Calculated properties

Crystal	Symmetry	Case	Theory	Remark	E_form [eV]
RbH4VO2F4	No. 15	neutral v_F center (site 2 of 2), 24-site supercell, all Δμ = 0 relative to the elemental phases	r2SCAN	-	5.39
sodium silver iodide (Na4AgI5)	No. 166	neutral V_I center (site 1 of 3), 30-site supercell, all Δμ = 0 relative to the elemental phases	PBEsol	-	3.61
Sr-Hf-Ir-Al compound SrHfIr2Al	No. 119	neutral V_Sr center, 25-site supercell, all Δμ = 0 relative to the elemental phases	GAM	doubtful: it includes the strain energy of another functional's geometry	2.35
Ga4PAs2Sb	No. 38	neutral V_P center, 32-site supercell, all Δμ = 0 relative to the elemental phases	r2SCAN-L	doubtful: it includes the strain energy of another functional's geometry	3.44
PdGeSe4	-	neutral V_Se center (next to 2 Ge and 1 Pd) in a sheet, 36-site supercell, all Δμ = 0 relative to the elemental phases	HSE06	doubtful: it includes the strain energy of another functional's geometry	0.42
GaAlP2	Pmm2	neutral P-on-Al antisite (site 1 of 2), 48-atom cell, from the pure elements	MACE-MPA-0 (machine-learned potential)	-	2.76
indium gallium aluminum antimonide (In3Ga3AlSb7)	No. 1	neutral Al_i center, 28-site supercell, all Δμ = 0 relative to the elemental phases	PET-OMAD-S (machine-learned potential)	-	1.35
indium sulfide (In2S)	No. 166	neutral V_S center, 24-atom cell, In-rich growth conditions	LDA	doubtful: it includes the strain energy of another functional's geometry	0.82
Pt-Cu-Al compound Pt2CuAl	No. 123	neutral Al_Pt center, 32-site supercell, all Δμ = 0 relative to the elemental phases	optB88-vdW	doubtful: it includes the strain energy of another functional's geometry	0.73
Sc6Sb5Se	No. 12	neutral O_i center, 36-site supercell, all Δμ = 0 relative to the elemental phases	MACE-MPA-0 (machine-learned potential)	-	-2.63
Ni-Ag-Al compound Ni3AgAl4	No. 123	neutral Al_Ag center, 32-site supercell, all Δμ = 0 relative to the elemental phases	MACE-MPA-0 (machine-learned potential)	-	0.33
Ge7Si4C	No. 8	neutral V_Si center (site 3 of 4), 36-site supercell, all Δμ = 0 relative to the elemental phases	PBEsol	-	1.63
In2GaP2As	Pm	neutral In vacancy (site 1 of 4), 24-atom cell, from the pure elements	BEEF-vdW	doubtful: it includes the strain energy of another functional's geometry	3.43
MgNbPt2	P4/mmm	neutral Nb vacancy, 32-atom cell, from the pure elements	MACE-MPA-0 (machine-learned potential)	-	2.31
Ba-Pt-Ga-Sn compound Ba2Pt4Ga3Sn	No. 115	neutral V_Pt center (site 1 of 3), 30-site supercell, all Δμ = 0 relative to the elemental phases	PBEsol	-	1.22
rhombohedral NaN3	-	neutral O_i center, 32-atom cell, N-rich growth conditions	HSE06	doubtful: it includes the strain energy of another functional's geometry	0.31
In2MgGeO6	No. 146	neutral Mg_In center (site 1 of 2), 40-site supercell, all Δμ = 0 relative to the elemental phases	r2SCAN	-	0.01
Hf-Ni-Al compound HfNiAl5	No. 123	neutral H_i center, 28-site supercell, all Δμ = 0 relative to the elemental phases	PBEsol	-	0.07
SnPb5S5Te	No. 156	neutral Li_i center, 36-site supercell, all Δμ = 0 relative to the elemental phases	HSE06	doubtful: it includes the strain energy of another functional's geometry	-0.59
Ti-Al compound Ti2Al5	No. 2	neutral V_Al center (site 1 of 3), 28-atom cell, Al-rich growth conditions	r2SCAN	-	1.78
scandium cobalt boride (Sc2Co6B)	No. 225	neutral V_Co center, 36-site supercell, all Δμ = 0 relative to the elemental phases	BEEF-vdW	doubtful: it includes the strain energy of another functional's geometry	0.78
Ga2In4P5As	No. 6	neutral V_In center (site 1 of 4), 24-site supercell, all Δμ = 0 relative to the elemental phases	SevenNet-0 (machine-learned potential)	-	2.26
BaYF5	P4/mmm	neutral Y vacancy, 28-atom cell, from the pure elements	WC	doubtful: it includes the strain energy of another functional's geometry	19.05
hexagonal MnLiBO3	-	neutral V_O center (site 3 of 3), 36-site supercell, all Δμ = 0 relative to the elemental phases	HSE06	not the ground state	6.27
Ti-Al compound TiAl2	No. 59	neutral Al_Ti center, 24-atom cell, Al-rich growth conditions	MACE-MPA-0 (machine-learned potential)	-	-0.34
beta-HgAg2I4	-	neutral V_Ag center (site 2 of 2), 35-site supercell, all Δμ = 0 relative to the elemental phases	LDA	doubtful: it includes the strain energy of another functional's geometry	0.85
Co-Ag-Cu-Sn compound CoAg2CuSn4	No. 10	neutral Co_Sn center (6-fold site), 32-site supercell, all Δμ = 0 relative to the elemental phases	LDA	doubtful: it includes the strain energy of another functional's geometry	2.75
Cs3PS3	No. 160	neutral P_S center, 28-site supercell, all Δμ = 0 relative to the elemental phases	HSE06	-	2.24
Nb-Pt-Sn compound Nb14PtSn	No. 65	neutral Sn_Nb center (site 5 of 6), 32-site supercell, all Δμ = 0 relative to the elemental phases	PET-OMat-S (machine-learned potential)	-	-0.11
V-Mo compound V4Mo5	No. 12	neutral v_Mo center (site 2 of 3), 36-atom cell, V-rich growth conditions	HSE06	doubtful: it includes the strain energy of another functional's geometry	3.95
Pt2BiSb	P-6m2	neutral O interstitial, 32-atom cell, from the pure elements	vdW-DF-C09	doubtful: it includes the strain energy of another functional's geometry	-0.25
ZnSiN2	No. 160	neutral Zn_i center, 28-site supercell, all Δμ = 0 relative to the elemental phases	r2SCAN+rVV10	-	5.14